Calculated properties

Compound  Symmetry  System  Theory  Remark  Result
adsorbate-free Rh (111) facet  -  surface Rh atom (bonded to H and 9 Rh, and to C of the adsorbate; 0.1 Å above the adsorbate-free surface's top heavy atom) beside the adsorbed product of the step NMe2* → MeN=CH2* + H* (earlier: NMe2 is adsorbed alone), coverage = 1.01/nm2  r2SCAN ΔSCF on r2SCAN+rVV10 geometries  its lab check passed, but had no case like this; the product may have lower forms  Rh 3d5/2 core-level binding energy (CLBE, Fermi-level reference, aligned to one measured peak) 307.22 eV; Rh 3d5/2 binding energy shift relative to the substrate peak 0.00 eV; Rh 3d5/2 CLS in the initial-state approximation, relative to the substrate peak -0.31 eV; final-state component of the Rh 3d5/2 CLS (referenced to the substrate line) 0.31 eV
gas-phase reaction SiH3N(CH3)2 + CH3SH → SiH2(N(CH3)2)(SCH3) + H2  -  -  ωB97M-V//ωB97X-D3(BJ)  -  Eckart tunneling correction factor for the highest transition state at 100 °C 2.1; Eckart tunneling correction factor for the highest transition state at 200 °C 1.6; Eckart tunneling correction factor for the highest transition state at 300 °C 1.3; Eckart tunneling correction factor for the highest transition state at 400 °C 1.2
diamond (Fd-3m) with Te on 3.12% of the C sites (5.5×10²¹ cm⁻³)  -  periodic array of neutral dopants, at the undoped r2SCAN lattice, site symmetry 3m, no spin-orbit coupling  LAK on r2SCAN geometries  not checked against measurements; another form is close in energy, and other methods may prefer it; its carriers are neither clearly free nor bound  calculated mean Te p-like gap-state energy above the VB edge 3.92 eV; calculated Te p in-gap band minimum above the valence-band edge 3.64 eV; calculated top of the Te p impurity level in the band gap, relative to the valence band maximum 4.14 eV; Te p gap-state occupancy 98 %; share on Te of the Te p level in the gap 36 %
bare monoclinic ZrO2(-111)  -  surface Zr atom (bonded to 6 O, and to N of the adsorbate; 1.1 Å below the adsorbate-free surface's top heavy atom) beside intact adsorbed NH3, coverage 0.75 per nm²  r2SCAN on r2SCAN+rVV10 geometries  -  ground-state partial charge on Zr from Bader analysis 2.65 e; Bader charge on core-ionised Zr, counting the hole's positive charge 2.69 e
O dangling bond (backed by one Si) with added F near the interface of SiO2 on Si(001) (model 2)  -  in the amorphous SiO2, 3.8 Å away from interface 2  HISS  one site in one model; the site was built around H, so may be tight; a lower structure may be missing; a nearby site is lower; a lower state of another sort isn't counted; not checked against measurements  E_b(F) at constant q = 0 (vs. free F atom, E_b > 0 means bound) 1.62 eV
substitutional Au on the Si site with added H near the Si4O5N2/Si(001) interface  -  in the silicon, 3.4 Å away from interface 1  HISS  one site in one model; not checked against measurements  binding energy E_b with respect to a free H atom (E_F at the Si CBM, E_b > 0 if bound) 2.39 eV
α-quartz SiO2  P3221  Zr on Si's site next to Zr on Si's site, net spin 0 μB at charge 0 and 1 μB at charge -1, in a metastable form at charge 0  DD-r2SCAN  the same atoms are lower as another defect; the pair isn't bound at some charges  charge-state transition level (0/1-) referenced to the VBM 8.61 eV; charge-state transition level (0/1-) under the CBM 1.97 eV
MgO  -  Ga–Li defect pair (Ga_Mg–Li_Mg), lowest-energy configuration for each charge state  HSE06  not checked against measurements  relaxation volume in charge state 0 -2.0 Å3; lowest (most negative or least positive) strain derivative of the formation energy among defect orientations, (001) biaxial tension, q = 0 26 meV/%; max. slope of formation energy vs. (001) biaxial tensile strain across orientational variants of the defect, charge 0 34 meV/%; dE_f/dε for uniaxial stress ∥ [110] (ε > 0 in tension, q = 0, min. over orientations) 12 meV/%; maximum ∂E_form/∂ε over orientations, uniaxial tension along [110] with lateral relaxation, charge state 0 20 meV/%
SnO2 with an amorphous structure  -  reaction Sn-O + H2O → Sn-OH + H-O of one molecule with one Sn-O bond, for one representative 2.04 Å Sn–O bond, attacked Sn coordinated by 7 O, leaving O by 3 Sn, at 109° and 133° to the breaking bond  r2SCAN+rVV10  not checked against measurements; a learned potential made the glass; other bonds change too; the search is unsure in glasses with a metal  encounter complex energy relative to the infinitely separated molecule and glass 0.58 eV
alpha-Al2O3  R-3c  Ag in an interstitial position (Ag_i), charge 0, spin 1/2, about C3 symmetry, nucleus: Ag with 2 Al at 2.17 to 2.41 Å and 6 O at 2.22 to 2.27 Å, part of the defect, 2.17 Å from the atom with the most spin  PBEsol on HSE06 geometries  transition-metal guests' couplings missed their lab check; this charge is never the stable one  b(¹⁰⁷Ag) (A∥ = a + 2b) -14.7 MHz
AlN  -  Hf–vacancy defect pair (Hf_Al–V_N), lowest-energy configuration for each charge state  r2SCAN  not checked against measurements  trace of the relaxation volume tensor for q = -1, E_F at the VBM 6.8 Å3; relaxation volume ΔV_rel of the -1 charge state, Fermi energy at the conduction band edge 0.1 Å3; ∂E^f/∂ε_biax, (001) plane, tensile ε > 0, q = -1, E_F = VBM -229 meV/%; minimum ∂E_form/∂ε over orientations, uniaxial tension along [100] with lateral relaxation, charge state -1, Fermi level at E_v -117 meV/%; formation energy change per unit tensile strain under [100] uniaxial stress, highest value over orientations, q = -1, E_F at the valence band maximum -64 meV/%
parallel bilayer of GaSe-type AlSe on GaSe in AbbA CaaC stacking  -  sites labeled bottom to top, uppercase for anions and lowercase for cations, strained to the same lattice parameter  r2SCAN+rVV10  not checked against measurements  vacuum-aligned VBM (upper-side vacuum as zero, at 0.18 of the Γ-to-K path) -5.753 eV; fraction of the VBM state localized on layer 1 from the bottom 60 %; fraction of the VBM state localized on layer 2 from the bottom 40 %; M-valley conduction band edge E_c relative to the vacuum level on the upper side -3.850 eV; layer 1 contribution to the CBM (layers counted from the bottom) 21 %; layer 2 contribution to the CBM (layers counted from the bottom) 79 %
amorphous Ga-Zn oxide (Ga:Zn = 5:1)  -  O atom (bonded to 2 Ga and 1 Zn; 3.75 Å from the defect) at an O vacancy holding one H (charge -1; as H on metal; the missing O was bonded to 3 Ga; nearest metals Ga at 1.6 Å, Ga at 1.7 Å, Ga at 2.1 Å, Ga at 3.2 Å and Ga at 3.6 Å)  LAK on r2SCAN geometries  such values missed their lab check; a learned potential made the glass; metals trap two of the electrons  ¹⁷O quadrupolar coupling constant C_Q 4.05 MHz
C  Fd-3m  Se on C's site, charge -1, spin 1/2, about Cs symmetry, nucleus: C with 4 C at 1.53 to 1.57 Å, 3.07 Å from the atom with the most spin, mean of 2 alike  r2SCAN on HSE06 geometries  this charge is never the stable one; probably depends on the cell's size  spin density integrated over the atom's Voronoi cell 0.011 electrons
bare Cu2O(111) surface  -  C atom (bonded to O and Mo; one of 4 alike) of intact adsorbed Mo(CO)6, coverage = 0.81/nm2  r2SCAN on r2SCAN+rVV10 geometries  another termination may be more stable; the surface is metastable, as it has a lower form; partly dissociated, with a bond stretched by over 18%; includes a rearrangement of the slab; a bond of the surface opens; less sure, as electrons probably drifted into a level that the hole pulls down  Bader charge on core-ionised C, counting the hole's positive charge 0.30 e; adsorbate Bader electron gain in the core-hole state (overstates charge transfer) 0.46
amorphous InGaZnO4 surface with 6.9 OH groups per nm²  -  band of the bend of OH bonded to Ga and In (the lower in wavenumber of 2 such; one mode per cell) at the reacting site after the step O-H* + Si(OEt)4 → O-Si(OEt)3* + EtOH, 1.2 nm² per periodic cell  r2SCAN+rVV10  not checked against measurements; one small patch, and a learned potential made the glass; the product may have lower forms; less sure, as it couples to atoms that were held  IR intensity per cell with the field normal to the surface 16 km/mol
amorphous indium zinc oxide with an atomic In:Zn ratio of 1:2  -  Zn atom (bonded to 4 O at 1.91 to 2.00 Å), pristine, quenched model 3  r2SCAN  such values missed their lab check; a learned potential made the glass  ⁶⁷Zn quadrupole coupling constant (C_Q) -16.8 MHz; quadrupolar asymmetry 0.61
La-on-Si substitutional defect near the amorphous La2O3/amorphous SiO2 heterointerface  -  distance to interface 1 = 6.1 Å, in a-SiO2, O coordination number 4  HISS  one site in one model; shallow levels aren't counted  stable charge q between the valence and conduction band edges of a-La2O3 -1 e
non-crystalline In–Ga–Zn oxide with [In]:[Ga]:[Zn] = 5:1:6  -  O atom (bonded to 1 In and 3 Zn; 3.30 Å from the defect) at an O vacancy with one H 2.4 Å away (charge -1; as H on metal; the missing O was bonded to 1 In and 2 Zn; the metals nearest to the vacant site are Zn at 1.5 Å, Zn at 1.6 Å, In at 2.4 Å, Zn at 2.8 Å and Zn at 2.9 Å)  LAK on r2SCAN geometries  such values missed their lab check; a learned potential made the glass; it may ionize in a larger cell; metals trap two of the electrons, and in HSE06 such forms are almost never as stable as charge +1  ¹⁷O quadrupolar coupling constant C_Q 1.59 MHz
NbF5 + GeH4 → NbHF4 + GeH3F (gas-phase ligand exchange)  -  -  PBE0-D3(BJ)//ωB97X-D3(BJ)  not checked against measurements; the saddle lies below the separated products  H(TS) − H(separated reactants) at 298 K on the singlet (S = 0) surface 101.1 kJ/mol
perovskite SrZrO3 with 1 Ga for Zr and 1 Ta for Zr in 8 formula units  -  lowest arrangement found, stress-free, space group P-1, pseudocubic axes a ≤ b ≤ c  LDA  the same calculation in PBEsol on the r2SCAN+rVV10 structure missed its lab check  optical relative permittivity parallel to a 4.67; b-axis optical permittivity 4.69; electronic (ion-clamped) permittivity along c 4.66
inward O diffusion step at the CoSi(100) surface terminated by Co and Si  -  O coverage 5.1 nm⁻² (4 per cell), least strongly bound atom, lowest-energy adsorption site → lowest-energy subsurface site (depth ≤ 2.15 Å), others stay on the surface  r2SCAN+rVV10 on rescaled rev-vdW-DF2 geometries  not checked against measurements; the slab may have a lower magnetic state; the saddle leads to a state with another adatom moved  overall energy barrier without zero-point correction 1.90 eV
the aqueous oxidation of the Ge-H bond of GeH2(GeH3)-H (a cluster model of germanium) by peracetic acid with HF  -  3 further explicit waters, etchant at 1 mol/L, its parts already together, one-step oxidation  PBE0-D3(BJ)/SMD//B3LYP-D4  this method missed its lab check; the change with temperature is unreliable; B3LYP-D4 and ωB97M-V disagree, so the saddle may be misplaced; ωB97M-V's barriers for Ge and SiGe are far above those from measured etch rates  log10 k (Eyring, per bond, k in s⁻¹, 80 °C, 1 M preassociated etchant) -3.3
Ru(DMPD)(EtCp)/O2 thermal ALD process for Ru on Ru(10-15)  -  doses: 10 Pa for 2 s then 100 Pa for 10 s, with 5 s purges, dmpd: 2,4-dimethylpentadienyl  a mean-field microkinetic model on RPBE//rev-vdW-DF2 (worse than guessing on published processes)  this model missed its lab check; every site acts as a step edge in the model; the precursor already loosens a ligand as it lands; the model has no sink for the precursor's carbon, so any that stays limits growth; saturation is unsure, as dense layers rebuild the surface; etching; that may be false, as this functional puts deposition too far uphill; the outcome rests on a by-product's vapour pressure, which is very unsure; etching may be this functional's error  net Ru deposition per ALD cycle at 400 °C -22000 atoms/nm²
gaseous Mo(CO)2  -  name: dicarbonylmolybdenum  G0W0@ωB97X-D3(BJ)//ωB97X-D3(BJ)  not checked against measurements; a ground state's spin is unsure  E_B of occupied level 1 (numbered from the HOMO, degenerate levels grouped) 7.1 eV; E_B of occupied level 2 (numbered from the HOMO, degenerate levels grouped) 7.5 eV; E_B of occupied level 3 (numbered from the HOMO, degenerate levels grouped) 7.8 eV; E_B of occupied level 4 (numbered from the HOMO, degenerate levels grouped) 8.0 eV; E_B of occupied level 5 (numbered from the HOMO, degenerate levels grouped) 8.3 eV; E_B of occupied level 6 (numbered from the HOMO, degenerate levels grouped) 13.5 eV
the reaction Al(acac)Cl2* → AlCl2* + acac* on Al-terminated Ni2Al3(10-11)  -  acac: acetylacetonate  rev-vdW-DF2  this method missed its lab check; DFT didn't follow the whole path  activation energy from the adsorbed reactant 1.26 eV; TS energy vs. gas-phase reactant -1.59 eV
reactant complex of the gas-phase ligand exchange Mo((CH3)3CN)2(N(CH3)2)2 + SiH2Cl2 → Mo((CH3)3CN)2(N(CH3)2)Cl + SiH2ClN(CH3)2  -  calculated as a singlet  ωB97M-V//ωB97X-D3(BJ)  not checked against measurements  ΔH_298 with respect to the isolated reactants -36.6 kJ/mol
HfZrO4  Pc  Fe on Hf's site, polar orthorhombic phase, Hf and Zr in alternate (001) planes, charge +1, spin 5/2, about C1 symmetry, nucleus: O with 1 Fe at 1.86 Å and 2 Zr at 2.10 to 2.25 Å, 1.86 Å from the atom with the most spin  DD-PBE0 on HSE06 geometries  a lower, rearranged state exists  isotropic ¹⁷O HFCC -6.18 MHz; anisotropic ¹⁷O hyperfine coupling constant b (A∥ = a + 2b) 2.74 MHz; e²qQ/h for ¹⁷O -5.48 MHz; spin density integrated over the atom's Voronoi cell 0.059 electrons
near-interface V_S–F complex for h-BN on single-layer MoS2  -  located in the single layer of MoS2, 1.5 Å off interface #1  HSE06+D3(BJ)  one site in one model; this method missed its lab check  isotropic Mo-95 hyperfine coupling constant of the atom with the largest spin density, charge state 0 56.4 MHz
GaP  -  vacancy–H defect pair (V_Ga–H_i), charge state 0, S = 1, approximately C_3v symmetry  PBEsol on HSE06 geometries  such values missed their lab check; not corrected for spin contamination  spin-spin dipolar zero-field splitting parameter D 603 MHz; magnitude of the spin-spin contribution to the fine-structure parameter E 0.00 MHz
gas-phase formation of Re(OOH)F5 and HF from ReF6 and H2O2 by protonolysis  -  -  ωB97X-D3(BJ)  -  Re–O internuclear separation for the new bond in the first-listed product 1.86 Å; Re-O Mayer BO (bond formed, product 1) 1.30; partial atomic charge (Hirshfeld) on Re in product 1 0.86 e; interatomic distance R(H-F) of the newly created bond in the second product 0.93 Å; H-F Mayer BO (bond formed, product 2) 0.97
cubic NiSi2  Fm-3m  W-on-Ni substitution (W_Ni), chemical potentials bounded by the elemental phases or spontaneous vacancy formation, competing compounds not considered  r2SCAN  not checked against measurements  solution energy of W under Ni-rich conditions, relative to bulk W 1.38 eV; solution energy of W under Si-rich conditions, relative to bulk W 1.05 eV